First-principles data

optB86b-vdW on r2SCAN geometries gives yttrium impurity atoms dissolved in purple plague (Fm-3m) (chemical-potential range limited by precipitation of the pure elements or by vacancies forming spontaneously, without other compounds as competing phases) (remark: the same calculation in r2SCAN missed its lab check; may not be converged with the cell's size; this route is in doubt) an equilibrium activation energy Q for diffusion via Al vacancies in the Au-rich limit, measured from its lowest-energy site of 1.48 eV and an equilibrium activation energy for diffusion by the Al vacancy mechanism, relative to its most stable site (Al-rich limit) of 2.14 eV.